DFT results

crystal  space group  system  method  remark  surface binding energy per adsorbed F atom with respect to ½ F2 (negative if favourable, not ZPE-corrected) [eV]
Cu (copper)  Fm-3m  free-standing (111) nanofilm (thickness 3.1 nm), 15-atomic-layer slab, ordered F adsorption on the top side at a coverage of 9 × 10¹⁴ atoms/cm²  PBEsol on rescaled r2SCAN geometries  not checked against measurements  -2.70
Ir (iridium)  Fm-3m  free-standing (110) nanofilm (thickness 0.68 nm), 5-atomic-layer slab, ordered F adsorption on the top side at a coverage of 9.5 × 10¹⁴ atoms/cm²  PBEsol on rescaled r2SCAN geometries  not checked against measurements  -2.88